At the HSE06 level, rock-salt YS (Fm-3m) (remark: not checked against measurements) shows a ρ₀λ product (constant mean free path approximation) of 10.0 ×10⁻¹⁶ Ω m².
At the RPBE level, Li2PdIn (F-43m) (remark: not checked against measurements) shows a ρ₀λ product (constant mean free path approximation) of 9.48 ×10⁻¹⁶ Ω m².
According to r2SCAN with spin–orbit coupling, rock-salt YSe (Fm-3m) (r2SCAN structure) (remark: the lattice has imaginary phonons at 295 K in one or more functionals) has a ρ₀λ product (constant mean free path approximation) of 10.7 ×10⁻¹⁶ Ω m².
According to RPBE, Ta2Be (I4/mcm) (remark: not checked against measurements) has a ρ₀λ product along a (constant mean free path approximation) of 14.0 ×10⁻¹⁶ Ω m², a product of bulk resistivity and electron mean free path for current along c, with constant mean free path of 9.07 ×10⁻¹⁶ Ω m² and a direction-averaged ρ₀λ product (constant mean free path approximation) of 11.8 ×10⁻¹⁶ Ω m².
At the r2SCAN level, LaPdGa6 (P4/mmm) (DFT-r2SCAN optimised crystal structure) shows a ρ₀λ product along a (constant mean free path approximation) of 14.3 ×10⁻¹⁶ Ω m², a product of bulk resistivity and electron mean free path for current along c, with constant mean free path of 31.1 ×10⁻¹⁶ Ω m² and a ρ×λ figure of merit (constant mean free path, from the isotropic average of the conductivity tensor) of 17.5 ×10⁻¹⁶ Ω m².
At the r2SCAN level, HfMoSi (Pnma) (crystal structure from r2SCAN, cell edges b, a, c in order of increasing length) shows a ρ₀λ product along a (constant mean free path approximation) of 20.0 ×10⁻¹⁶ Ω m², a ρλ along the b axis at constant λ of 24.6 ×10⁻¹⁶ Ω m², a product of bulk resistivity and electron mean free path for current along c, with constant mean free path of 21.4 ×10⁻¹⁶ Ω m² and a ρ×λ figure of merit (constant mean free path, from the isotropic average of the conductivity tensor) of 21.9 ×10⁻¹⁶ Ω m².
At the HSE06 level, Ca3Ir4Si4 (I-43m) (DFT-r2SCAN optimised crystal structure) shows a ρ₀λ product (constant mean free path approximation) of 30.9 ×10⁻¹⁶ Ω m².
At the r2SCAN with spin–orbit coupling level, La3Os (Pnma) (r2SCAN-relaxed structure, c < a < b) shows a ρ₀λ product along a (constant mean free path approximation) of 48.3 ×10⁻¹⁶ Ω m², a ρλ along the b axis at constant λ of 36.3 ×10⁻¹⁶ Ω m², a product of bulk resistivity and electron mean free path for current along c, with constant mean free path of 60.1 ×10⁻¹⁶ Ω m² and a ρ×λ figure of merit (constant mean free path, from the isotropic average of the conductivity tensor) of 46.2 ×10⁻¹⁶ Ω m².
At the r2SCAN with spin–orbit coupling level, HfRhSn (P-62c) (DFT-r2SCAN optimised crystal structure) shows a ρ₀λ product along a (constant mean free path approximation) of 87.1 ×10⁻¹⁶ Ω m², a product of bulk resistivity and electron mean free path for current along c, with constant mean free path of 17.1 ×10⁻¹⁶ Ω m² and a ρ×λ figure of merit (constant mean free path, from the isotropic average of the conductivity tensor) of 36.9 ×10⁻¹⁶ Ω m².
At the HSE06 level, hexagonal Ta2N (P-31m) (DFT-r2SCAN optimised crystal structure) shows a ρ₀λ product along a (constant mean free path approximation) of 25.6 ×10⁻¹⁶ Ω m², a product of bulk resistivity and electron mean free path for current along c, with constant mean free path of 10.5 ×10⁻¹⁶ Ω m² and a ρ×λ figure of merit (constant mean free path, from the isotropic average of the conductivity tensor) of 17.3 ×10⁻¹⁶ Ω m².
According to HSE06, LaOsSi3 (I4mm) (DFT-r2SCAN optimised crystal structure) has a ρ₀λ product along a (constant mean free path approximation) of 23.0 ×10⁻¹⁶ Ω m², a product of bulk resistivity and electron mean free path for current along c, with constant mean free path of 12.6 ×10⁻¹⁶ Ω m² and a ρ×λ figure of merit (constant mean free path, from the isotropic average of the conductivity tensor) of 18.0 ×10⁻¹⁶ Ω m².
At the LAK level, ZrGa (I41/amd) (DFT-r2SCAN optimised crystal structure) shows a ρ₀λ product along a (constant mean free path approximation) of 15.5 ×10⁻¹⁶ Ω m², a product of bulk resistivity and electron mean free path for current along c, with constant mean free path of 42.5 ×10⁻¹⁶ Ω m² and a ρ×λ figure of merit (constant mean free path, from the isotropic average of the conductivity tensor) of 19.6 ×10⁻¹⁶ Ω m².
According to LAK, BaCu4As2 (R-3m) (DFT-r2SCAN optimised crystal structure) has a ρ₀λ product along a (constant mean free path approximation) of 31.4 ×10⁻¹⁶ Ω m², a product of bulk resistivity and electron mean free path for current along c, with constant mean free path of 45.5 ×10⁻¹⁶ Ω m² and a ρ×λ figure of merit (constant mean free path, from the isotropic average of the conductivity tensor) of 35.0 ×10⁻¹⁶ Ω m².
According to HSE06, α-NbPd3 (DFT-r2SCAN optimised crystal structure) has a ρ₀λ product along a (constant mean free path approximation) of 12.6 ×10⁻¹⁶ Ω m², a product of bulk resistivity and electron mean free path for current along c, with constant mean free path of 22.1 ×10⁻¹⁶ Ω m² and a ρ×λ figure of merit (constant mean free path, from the isotropic average of the conductivity tensor) of 14.7 ×10⁻¹⁶ Ω m².
At the PBEsol level, TiB (Pnma) (remark: not checked against measurements) shows a ρ₀λ product along a (constant mean free path approximation) of 17.7 ×10⁻¹⁶ Ω m², a ρλ along the b axis at constant λ of 5.92 ×10⁻¹⁶ Ω m², a product of bulk resistivity and electron mean free path for current along c, with constant mean free path of 15.3 ×10⁻¹⁶ Ω m² and a direction-averaged ρ₀λ product (constant mean free path approximation) of 10.3 ×10⁻¹⁶ Ω m².
According to LAK, LaNiIn (P-62m) (DFT-r2SCAN optimised crystal structure) has a ρ₀λ product along a (constant mean free path approximation) of 23.1 ×10⁻¹⁶ Ω m², a product of bulk resistivity and electron mean free path for current along c, with constant mean free path of 10.8 ×10⁻¹⁶ Ω m² and a ρ×λ figure of merit (constant mean free path, from the isotropic average of the conductivity tensor) of 16.7 ×10⁻¹⁶ Ω m².
At the r2SCAN level, NaPd3O4 (Pm-3n) (DFT-r2SCAN optimised crystal structure) shows a ρ₀λ product (constant mean free path approximation) of 21.3 ×10⁻¹⁶ Ω m².
According to r2SCAN, Lu2Ir3Si5 (Ibam) (r2SCAN-relaxed structure, c < a < b) has a ρ₀λ product along a (constant mean free path approximation) of 34.8 ×10⁻¹⁶ Ω m², a ρλ along the b axis at constant λ of 30.8 ×10⁻¹⁶ Ω m², a product of bulk resistivity and electron mean free path for current along c, with constant mean free path of 23.7 ×10⁻¹⁶ Ω m² and a ρ×λ figure of merit (constant mean free path, from the isotropic average of the conductivity tensor) of 29.0 ×10⁻¹⁶ Ω m².
At the LAK level, Li2Pd (P6/mmm) (remark: not checked against measurements; the lattice has imaginary phonons at 295 K in one or more functionals) shows a ρ₀λ product along a (constant mean free path approximation) of 19.3 ×10⁻¹⁶ Ω m², a product of bulk resistivity and electron mean free path for current along c, with constant mean free path of 7.37 ×10⁻¹⁶ Ω m² and a direction-averaged ρ₀λ product (constant mean free path approximation) of 12.5 ×10⁻¹⁶ Ω m².
At the r2SCAN with spin–orbit coupling level, L21 MgNi2Sn (remark: not checked against measurements) shows a ρ₀λ product (constant mean free path approximation) of 8.23 ×10⁻¹⁶ Ω m².
At the PBEsol level, LaAuIn (P-62m) (DFT-r2SCAN optimised crystal structure) shows a ρ₀λ product along a (constant mean free path approximation) of 41.6 ×10⁻¹⁶ Ω m², a product of bulk resistivity and electron mean free path for current along c, with constant mean free path of 15.8 ×10⁻¹⁶ Ω m² and a ρ×λ figure of merit (constant mean free path, from the isotropic average of the conductivity tensor) of 26.9 ×10⁻¹⁶ Ω m².
According to r2SCAN, Lu3Cu4Si4 (Immm) (structure optimized with r2SCAN, axes chosen so that c > b > a) has a ρ₀λ product along a (constant mean free path approximation) of 19.8 ×10⁻¹⁶ Ω m², a ρλ along the b axis at constant λ of 28.5 ×10⁻¹⁶ Ω m², a product of bulk resistivity and electron mean free path for current along c, with constant mean free path of 45.9 ×10⁻¹⁶ Ω m² and a ρ×λ figure of merit (constant mean free path, from the isotropic average of the conductivity tensor) of 27.9 ×10⁻¹⁶ Ω m².
According to PBEsol, Ni2TiIn (Fm-3m) (DFT-r2SCAN optimised crystal structure) (remark: the lattice has imaginary phonons at 295 K in one or more functionals) has a ρ₀λ product (constant mean free path approximation) of 10.4 ×10⁻¹⁶ Ω m².
According to HSE06, YHg3 (P63/mmc) (DFT-r2SCAN optimised crystal structure) has a ρ₀λ product along a (constant mean free path approximation) of 13.9 ×10⁻¹⁶ Ω m², a product of bulk resistivity and electron mean free path for current along c, with constant mean free path of 14.5 ×10⁻¹⁶ Ω m² and a ρ×λ figure of merit (constant mean free path, from the isotropic average of the conductivity tensor) of 14.1 ×10⁻¹⁶ Ω m².
According to r2SCAN, Au3Cd (Pm-3m) (DFT-r2SCAN optimised crystal structure) has a ρ₀λ product (constant mean free path approximation) of 8.81 ×10⁻¹⁶ Ω m².
According to r2SCAN with spin–orbit coupling, Ta5Sb4 (I4/m) (DFT-r2SCAN optimised crystal structure) has a ρ₀λ product along a (constant mean free path approximation) of 35.8 ×10⁻¹⁶ Ω m², a product of bulk resistivity and electron mean free path for current along c, with constant mean free path of 24.0 ×10⁻¹⁶ Ω m² and a ρ×λ figure of merit (constant mean free path, from the isotropic average of the conductivity tensor) of 30.8 ×10⁻¹⁶ Ω m².
At the r2SCAN with spin–orbit coupling level, Mo3CoB3 (Cmcm) (structure optimized with r2SCAN, axes chosen so that c > b > a) shows a ρ₀λ product along a (constant mean free path approximation) of 15.1 ×10⁻¹⁶ Ω m², a ρλ along the b axis at constant λ of 22.5 ×10⁻¹⁶ Ω m², a product of bulk resistivity and electron mean free path for current along c, with constant mean free path of 14.2 ×10⁻¹⁶ Ω m² and a ρ×λ figure of merit (constant mean free path, from the isotropic average of the conductivity tensor) of 16.5 ×10⁻¹⁶ Ω m².
According to HSE06, NiRhP (P4/nmm) (r2SCAN structure) has a ρ₀λ product along a (constant mean free path approximation) of 34.5 ×10⁻¹⁶ Ω m², a product of bulk resistivity and electron mean free path for current along c, with constant mean free path of 35.9 ×10⁻¹⁶ Ω m² and a ρ×λ figure of merit (constant mean free path, from the isotropic average of the conductivity tensor) of 35.0 ×10⁻¹⁶ Ω m².
At the r2SCAN level, Heusler ScCu2Ga (Fm-3m) (DFT-r2SCAN optimised crystal structure) shows a ρ₀λ product (constant mean free path approximation) of 13.0 ×10⁻¹⁶ Ω m².
At the PBEsol level, NaPd3Si2 (Imm2) (r2SCAN-relaxed structure, c < a < b) shows a ρ₀λ product along a (constant mean free path approximation) of 32.2 ×10⁻¹⁶ Ω m², a ρλ along the b axis at constant λ of 24.5 ×10⁻¹⁶ Ω m², a product of bulk resistivity and electron mean free path for current along c, with constant mean free path of 26.9 ×10⁻¹⁶ Ω m² and a ρ×λ figure of merit (constant mean free path, from the isotropic average of the conductivity tensor) of 27.5 ×10⁻¹⁶ Ω m².
According to LAK, Au2Al (Pnma) (crystal structure from r2SCAN, cell edges b, a, c in order of increasing length) has a ρ₀λ product along a (constant mean free path approximation) of 14.5 ×10⁻¹⁶ Ω m², a ρλ along the b axis at constant λ of 12.0 ×10⁻¹⁶ Ω m², a product of bulk resistivity and electron mean free path for current along c, with constant mean free path of 22.0 ×10⁻¹⁶ Ω m² and a ρ×λ figure of merit (constant mean free path, from the isotropic average of the conductivity tensor) of 15.2 ×10⁻¹⁶ Ω m².
According to HSE06, Zr2Cu (C2/m) (r2SCAN structure, axes b < c < a) has a ρ×λ figure of merit (constant mean free path, from the isotropic average of the conductivity tensor) of 16.9 ×10⁻¹⁶ Ω m².